DFT results

single In atom on freestanding h-BN monolayer with a 21.8° tilt grain boundary of pentagon-heptagon (5-7) pairs containing N-N bonds
functional: rev-vdW-DF2 on r2SCAN+rVV10 geometries
remark: not checked against measurements; from below, a trap on the path costs more to leave
out-of-plane diffusion barrier across the sheet from the top side, from the landing site: 4.42 eV
Ea for penetration of the sheet from below, from the landing site: 4.22 eV

oxygen vacancy in amorphous In–Ga–O (In:Ga = 1:1)
functional: HSE06 (relaxed in HSE06)
remark: a learned potential made the glass; probably too shallow; leaves out levels buried in the valence band; some of its traps are shallow in r2SCAN, and may ionise in a larger cell
standard deviation over sites of the occupied Kohn-Sham defect level, charge 0: 0.36 eV

rearranged form of bare β-Si3N4(0001), after replacing 2 N by 3 O at 2.0 places per nm², 1.50 nm² cell
functional: r2SCAN+rVV10
remark: a rebuilt layer, which a real surface needn't reach; from a provisional projection
initial mean ICOHP of intact Si–N backbonds, surface Si later bonded to 1 added O: -7.79 eV
⟨ICOHP⟩ of intact Si–N backbonds, after modification, surface Si with 1 added O: -8.11 eV

Ta (Im-3m), in shear on (001) along [100], other stresses relaxed
functional: DFT-r2SCAN
frequency of the softest non-translational phonon mode in a small supercell under 21% shear strain (negative values denote imaginary modes): 0.64 THz

β-gallium sesquioxide (C2/m, monoclinic), Nb_Ga, charge +2, on the Ga site with 6 O at 1.94 to 2.07 Å, atom: Ga with 6 O at 1.91 to 2.16 Å, 3.1 Å from the defect
functional: DFT-r2SCAN
ground-state Bader charge of Ga: 2.00 e
Bader charge difference Δq of Ga (defective minus pristine crystal): 0.00 e

gas-phase Ir(CO)(NO) fragmentation yielding Ir(CO) and NO
functional: r2SCAN-D4//ωB97X-D3(BJ)
remark: not checked against measurements
bond dissociation energy (BDE) at 0 K: 3.03 eV

clean (100)-oriented TiN surface, reaction MoO2Cl2 → MoO2Cl* + Cl* at a full inhibitor layer of pyridine (bound by pyridine → C5H4N* + ½ H2; 4.5 per nm²), less one molecule per cell,, 1.78 nm² cell, gas at 10 Pa
functional: transition-state theory on rev-vdW-DF2//r2SCAN+rVV10
remark: not checked against measurements; from a constrained structure, not a true saddle; with estimated vibrations
log10 of the reverse rate constant in s⁻¹ at 400 °C: 9.7

am-SiO2 with a surface OH concentration of 4.1 per nm², C atom (in a molecule with no bond to the surface; bonded to 3 H and C; one of 6 alike) of intact adsorbed SiH2(NHtBu)2, coverage 0.69 per nm²
functional: r2SCAN on r2SCAN+rVV10 geometries
remark: one small patch, and a learned potential made the glass; the surface is metastable, as it has a lower form
ground-state Bader charge of C: 0.11 e
Bader charge of C with the core hole (hole charge included): -1.10 e
number of electrons gained by the adsorbate on core-hole formation from Bader analysis, which overestimates the charge transfer: 0.06
range of initial-state C 1s core-level shifts among like atoms (max − min): 0.52 eV

orthorhombic YNiGe (Pnma, orthorhombic), r2SCAN structure, axes b < a < c
functional: r2SCAN+SOC
⟨vF⟩: 4.16 ×10⁵ m/s

Mo (molybdenum), Re_Mo
functional: DFT-PBEsol
remark: this method missed its lab check
formation energy relative to the unstrained crystal at -1.5% hydrostatic volume strain: -20 meV
formation energy relative to the unstrained crystal at +1.5% hydrostatic volume strain: 21 meV
strain-induced change in formation energy, (110) biaxial strain of -2%: -25 meV
strain-induced change in formation energy, (110) biaxial strain of +2%: 33 meV
formation energy change ΔE_form (uniaxial stress ∥ [100], -1% strain): -7 meV
formation energy change ΔE_form (uniaxial stress ∥ [100], +1% strain): 6 meV

hydrogenated amorphous carbon with 36 atomic percent hydrogen (simulated as C96H54), one NH3 molecule, at one cell's lowest site, centred 2.57 Å from the nearest atom of the undisturbed glass, closest contact H to H 2.25 Å, at rest
functional: r2SCAN+rVV10
remark: the glass is a bond-switching model; for the intact gas, which may also react with the glass
highest harmonic vibrational wavenumber of the guest in the rigid glass: 3530 cm-1
rigid-host harmonic frequency ω of guest mode 2 (in descending order of frequency): 3510 cm-1
rigid-host harmonic frequency ω of guest mode 3 (in descending order of frequency): 3410 cm-1
4th largest harmonic wavenumber of the guest species with the host immobilized: 1640 cm-1
5th largest harmonic wavenumber of the guest species with the host immobilized: 1630 cm-1
6th largest harmonic wavenumber of the guest species with the host immobilized: 1080 cm-1

amorphous InGaZnO4 cooled from the melt at 3 K/ps, O atom (bonded to 2 In, 1 Ga and 1 Zn; 3.76 Å from the defect) at an O vacancy holding one H (charge +1; as H on metal; the missing O was bonded to 1 In, 1 Ga and 2 Zn; nearest metals Ga at 1.9 Å, Zn at 2.1 Å, Zn at 2.5 Å, In at 2.6 Å and Ga at 3.5 Å)
functional: HSE06 on r2SCAN geometries
remark: such values missed their lab check; a learned potential made the glass
¹⁷O quadrupolar coupling constant C_Q: -3.40 MHz

the reaction Si3H8* → SiH3SiHSiH3* + H* on Ni/Si-terminated NiSi(111) precovered with 2.6 Si per nm², 1.16 nm² cell
functional: harmonic transition-state theory on RPBE//rev-vdW-DF2
remark: the reactant is unbound in this method, so this means little
log10(kf/s⁻¹) at 200 °C: 5.9
log10(kf/s⁻¹) at 300 °C: 6.9
log10(kf/s⁻¹) at 400 °C: 7.6

gaseous GaH2Cl⁺, doublet, cation of: chlorodihydridogallium
functional: ωB97X-D3(BJ)
ZPE: 0.322 eV

amorphous HfO2 film surface with an areal OH density of 6.7/nm², reaction O-H* + Hf(NMe2)4 → O-Hf(NMe2)3* + HNMe2 (Hf(NMe2)4 = tetrakis(dimethylamido)hafnium) at a full inhibitor layer of methoxytrimethylsilane (bound by SiMe3(OMe) + H* → SiC3H9* + CH4O; 2.5 per nm²), less one molecule per cell,, 1.19 nm² cell
functional: r2SCAN+rVV10
remark: not checked against measurements; from a constrained structure, not a true saddle; one patch of a glass that a learned potential made
transition-state energy relative to the separated reactants: -1.20 eV
ΔETS = ETS(with inhibitor) − ETS(without inhibitor), best site on each surface: 0.85 eV

gas-phase reaction PH2(OEt) → PH + EtOH
functional: transition-state theory on CCSD(T)//PBE0-D3(BJ)
remark: not checked against measurements; the products need a change of spin
common logarithm of the unimolecular rate coefficient in the high-pressure limit (s⁻¹), 200 °C: -15.9
common logarithm of the unimolecular rate coefficient in the high-pressure limit (s⁻¹), 300 °C: -10.7
common logarithm of the unimolecular rate coefficient in the high-pressure limit (s⁻¹), 400 °C: -7.0

hydroxylated (111) surface of bixbyite In2O3 with a bridging OH density of 3.4 nm⁻², band of the skeletal bend at Si bonded to three C and O (mixed with the skeletal bend at In bonded to six O; the lower in wavenumber of 2 such; one mode per cell) at the reacting site after the step O-H* + SiMe3(NMe2) → O-SiMe3* + HNMe2, 1.8 nm² cell
functional: rev-vdW-DF2
remark: such values missed their lab check in r2SCAN+rVV10; the product may have lower forms; less sure, as it couples to atoms that were held
harmonic frequency: 290 cm-1

Be interstitial in a-InGaZnO4, Fermi level at mid-gap
functional: PBEsol on r2SCAN geometries
remark: not checked against measurements; a learned potential made the glass
charge state with the lowest formation energy: 2 e

the aqueous cleavage of the Si-N bond of Si(NHSiH3)2F-NHSiH3 (a cluster model of silicon nitride) by HF with H3O⁺, 3 further explicit waters, etchant at 1 mol/L, its parts already together, associative path
functional: ωB97M-V/SMD//B3LYP-D4
remark: this method missed its lab check
electronic energy of the sixth transition state relative to the separated reactants (Si-N breaks): -123.1 kJ/mol
electronic energy of the post-reaction complex with respect to the separated reactants: -154.9 kJ mol⁻¹

unimolecular dissociation pathway Sb(CF3)3⁻ → CF3⁻ + Sb(CF3)2 in vacuum
functional: ωB97M-V//ωB97X-D3(BJ)
remark: not checked against measurements
dissociation energy (T = 0 K): 1.92 eV

interstitial H in amorphous In-Ga-Zn oxide (In:Ga:Zn = 4:2:3), 168-atom sample no. 2
functional: HSE06 (relaxed in HSE06)
remark: a learned potential made the glass; the activation energy is too high, to judge by measurements
Em (long-range, from the deepest site), q = +1: 1.48 eV

H-terminated Si(110) (apart from the reaction site), gain peak (mostly the Ge-H stretch of GeH bonded to Ge and two Si) in the infrared difference spectrum (after less before, reacting groups only, field normal to the surface, 20 cm-1 line width) of the step SiH4(g) → SiH3* + H* (at two bonded surface atoms (bare Ge and bare Ge)), 1.3 nm² cell
functional: r2SCAN+rVV10
remark: the product may have lower forms
harmonic frequency: 2060 cm-1

gaseous CdI2, name: cadmium diiodide
functional: ωB97M-V//ωB97X-D3(BJ)
IE_v: 9.58 eV

H* on EtCp-precovered Rh(111) (1.9 EtCp/nm²), 1.57 nm² cell
functional: optB88-vdW//rev-vdW-DF2
remark: the same calculation in rev-vdW-DF2 missed its lab check on clean surfaces; the clean surface's cell may differ in width
ΔE_ads relative to the clean surface (positive = weaker adsorption): 0.03 eV

a free-standing (001) film of 6 cation layers cut from polar orthorhombic (Pca21) HfO2, polar axis c, 1×2 cell, with 2 × (OH⁻ added on the positive face and H⁺ added on the negative face), doped with 2 Lu for Hf and 1 O vacancy per 52 Å² cell, dopants in the middle layers
functional: r2SCAN+rVV10
remark: not checked against measurements
solution energy (taking up bixbyite Lu2O3 and giving off monoclinic HfO2): -0.092 eV per Lu

the aqueous cleavage of the Ga-Sb bond of Ga(OH)2(H2O)-SbH2 (a cluster model of GaSb) by HF, 3 further explicit waters, etchant at 1 mol/L, a second alternative to the lowest path found, a path on which the metal first binds the new group
functional: LC-ωPBE-D3(BJ)/SMD//B3LYP-D4
remark: this method missed its lab check; the metal has fewer neighbors than in many solids, so may react far more easily than its film; the metal may hold too few waters; ωB97M-V's barriers on metals are below measured ones
Gibbs free energy barrier at 25 °C (largest rise from the reactants or any preceding minimum): 109.8 kJ mol⁻¹

shorted FeCAP made of (001)-oriented Pca21 Hf0.5Zr0.5O2 and Mo(110) electrodes, 8 cation planes thick, ordered alloy, bcc Mo strained to fit the film, abrupt single-domain model, polarization counted from cubic fluorite, with 1 O removed for each outermost cation at its top interface, polarized toward the top interface, planes counted from the interface that the polarization points away from
functional: r2SCAN+rVV10
remark: not checked against measurements
mean QTAIM charge of the cations in cation plane 7: 2.64 e
mean QTAIM charge of the cations in cation plane 8: 1.86 e

isolated neutral Cs–Ta atom pair, lowest electronic state found, spin-unrestricted
functional: scalar-relativistic PBE0
remark: unlike r2SCAN's
Nα − Nβ at R = 0.6 Å: 2
Nα − Nβ at R = 2.2 Å: 4
Nα − Nβ at R = 2.4 Å: 4

aqueous SiF3-OB(OH)2 + H2O reaction (Si-O cleavage, borosilicate glass cluster model), 3 further explicit waters, in pure water, associative path
functional: r2SCAN-D4/SMD//B3LYP-D4
remark: this method missed its lab check
free energy of the product complex with respect to the isolated reactants at 25 °C: -6.2 kJ mol⁻¹

SiMe(OMe)3 adsorbed on bare Cu(111), coverage 1.14 per nm², intact
functional: r2SCAN+rVV10
E_def(surface): 0.06 eV
adsorbate deformation energy: 0.11 eV
E_int between the deformed adsorbate and surface: -1.18 eV
change in nonlocal dispersion energy on adsorption: -0.61 eV

dissociation step *CCC(C)O → *CCO + *C2 on the (10-11) facet of Ru
functional: rev-vdW-DF2
remark: this method missed its lab check
reaction barrier measured from the adsorbed reactant: 0.67 eV

product complex (PC) for the ligand exchange CrO2Cl2(g) + Al(CH3)3(g) → CrO2(CH3)Cl(g) + Al(CH3)2Cl(g), singlet
functional: PW6B95-D3(BJ)//ωB97X-D3(BJ)
remark: not checked against measurements
ΔH_298 with respect to the isolated reactants: -159.3 kJ mol⁻¹